First-principles data

| formula | system | functional | remark | result |
|---|---|---|---|---|
| the reaction Mo(C6H6)2* → Mo(cyclo[CCHCHCHCHCH])(C6H6)* + H* on Si-terminated hexagonal MoSi2(10-11) | - | optB88-vdW//rev-vdW-DF2 | this method puts whole depositions too far uphill | ΔE$_r$ (each adsorbed species calculated separately) -1.55 eV |
| BCl* + * → B* + Cl* on Co(0001), with * a surface site | - | RPBE//rev-vdW-DF2 | not checked against measurements | ΔE$_r$ (each adsorbed species calculated separately) 0.59 eV |
| elementary step OCCHCO* + * → CHCO* + CO* on Ru(10$\bar{1}$1) | - | optB88-vdW//rev-vdW-DF2 | not checked against measurements | ΔE$_r$ (each adsorbed species calculated separately) -0.24 eV |
| dissociation of Mo(HF)NF* into MoNF* and HF* on Mo/N-terminated β-Mo$_2$N(001) | - | optB88-vdW//rev-vdW-DF2 | this method puts whole depositions too far uphill | ΔE$_r$ (each adsorbed species calculated separately) -0.28 eV |
| otherwise H-covered Si(001)-2×1 | reaction SnH3* + H* → SnH2* + H2(g) (elimination from an adsorbed fragment; the group's H leaves with the other site's H) at the two atoms of one dimer (Ge-SnH3 and Ge-H), 2.36 nm² cell | HSE06-D3(BJ)//r2SCAN+rVV10 | not checked against measurements; the path's product lies well above the lowest | energy of reaction including desorption of the gaseous product 1.78 eV; reaction energy (to the adsorbed products, before desorption) 1.65 eV; desorption energy of the gas-phase product 0.13 eV |
| reaction Mo(Cp)* → Mo* + (Cp)* on Si-terminated Mo3Si(110) | - | RPBE//rev-vdW-DF2 | this method puts whole depositions too far uphill | ΔE$_r$ (each adsorbed species calculated separately) 2.23 eV |
| pristine amorphous HfO$_2$ surface | etch step (*Br)2(*O)2HfBr2 → the surface without it + HfBr4(g) (HfBr4 leaving; once the site has reacted with 4 HBr), A = 1.19 nm² per surface cell | r2SCAN+rVV10 | not checked against measurements; it's only for a move to another site; one patch of a glass that a learned potential made | ΔE to the adsorbed final state, prior to desorption 0.36 eV |
| elementary step Al(CH$_3$CH(CH$_2$)CH$_3$)2* + TaCl$_5$* → Al(CH$_3$CH(CH$_2$)CH$_3$)2Cl* + TaCl$_4$* over Al$_3$Ta(110) with Al termination | - | rev-vdW-DF2 | this method puts whole depositions too far uphill; a pose with a barely broken bond is lower; the program warned about an electronic state | ΔE$_r$ (each adsorbed species calculated separately) -1.33 eV |